Simulation summary

With HISS, we obtain for Ti2IrNi3 [R-3m] a density of states within about 0.2 eV of the Fermi level of 0.657 states/eV per atom.
With HSE06, we obtain for rhombohedral antimony (-3% biaxial strain in the (10-10) plane) a density of states within about 0.2 eV of the Fermi level of 0.062 states/eV per atom, an energy relative to the unstrained cell of 9.651 meV/atom and a mean in-plane stress, positive in tension of -1.711 GPa.
Calculations on CdZr2N [R-3m] with MS-PBEl yield a density of states within about 0.2 eV of the Fermi level of 0.486 states/eV per atom and a mean Fermi velocity of 4.196 10⁵ m/s.
With WC, we obtain for LaRuGa5 [P4/mmm] (remark: doubtful) a density of states within about 0.2 eV of the Fermi level of 0.349 states/eV per atom.
Calculations on SrPtTe [I41md] with WC yield a density of states within about 0.2 eV of the Fermi level of 0.254 states/eV per atom.
Calculations on IrPdCuAl [F-43m] (-1% uniaxial strain along [110]) with GAM yield a density of states within about 0.2 eV of the Fermi level of 0.377 states/eV per atom, a mean Fermi velocity of 5.346 10⁵ m/s, an energy relative to the unstrained cell of 1.068 meV/atom and a uniaxial stress, positive in tension of -2.335 GPa.
With TPSS, we obtain for MgHfZn2 [Fm-3m] a density of states within about 0.2 eV of the Fermi level of 0.286 states/eV per atom and a mean Fermi velocity of 5.927 10⁵ m/s.
Calculations on SnPbGe3Si3 [Pm] (-1% biaxial strain in the (001) plane) with OFR2 yield a density of states within about 0.2 eV of the Fermi level of 0.052 states/eV per atom.
With PBEsol, we obtain for YAu2Si2 [I4/mmm] (+6.75% shear strain between [110] and [001]) a density of states within about 0.2 eV of the Fermi level of 0.241 states/eV per atom, an energy relative to the unstrained cell of 16.81 meV/atom and a shear stress of 4.393 GPa.
Calculations on PbGe5 [P3m1] with PBEsol yield a density of states within about 0.2 eV of the Fermi level of 0.127 states/eV per atom, a shear modulus (Hill average) of 28.85 GPa, a Young's modulus (Hill average) of 73.70 GPa, an elastic constant C11 of 94.98 GPa, an elastic constant C12 of 34.55 GPa and an elastic constant C13 of 34.30 GPa.
Calculations on AgCd [P4/mmm] with PBEsol yield a density of states within about 0.2 eV of the Fermi level of 0.256 states/eV per atom, a mean Fermi velocity of 15.06 10⁵ m/s, a Drude plasma energy (mean over directions) of 9.164 eV, a Drude plasma energy (in the basal plane) of 9.125 eV, a Drude plasma energy (along c) of 9.241 eV and a resistivity times mean free path, ρλ (mean over directions) of 8.775 10⁻¹⁶ Ω m².
Calculations on LaIrSn3 [I4mm] with r²SCAN yield a density of states within about 0.2 eV of the Fermi level of 0.319 states/eV per atom, a shear modulus (Hill average) of 29.14 GPa, a Young's modulus (Hill average) of 78.62 GPa, an elastic constant C11 of 148.0 GPa, an elastic constant C12 of 46.51 GPa and an elastic constant C13 of 63.48 GPa.
With HSE12s, we obtain for FeMn3B2 [Fmm2] (+2% biaxial strain in the (001) plane, other dimensions held) a density of states within about 0.2 eV of the Fermi level of 0.289 states/eV per atom, an energy relative to the unstrained cell of 16.18 meV/atom and a mean in-plane stress, positive in tension of 14.70 GPa.
Calculations on WRh [Pmma] (+2.4% biaxial strain in the (010) plane) with PBEsol yield a density of states within about 0.2 eV of the Fermi level of 0.758 states/eV per atom, a mean Fermi velocity of 5.105 10⁵ m/s, an energy relative to the unstrained cell of 34.36 meV/atom and a mean in-plane stress, positive in tension of 15.34 GPa.
Calculations on ZrRhCuSi2 [I-4m2] with LDA (VWN) yield a density of states within about 0.2 eV of the Fermi level of 0.508 states/eV per atom.
Calculations on CuCo2Al3 [P4/mmm] (on the lattice of AgCo2Al3) with HSE06 yield a density of states within about 0.2 eV of the Fermi level of 0.280 states/eV per atom.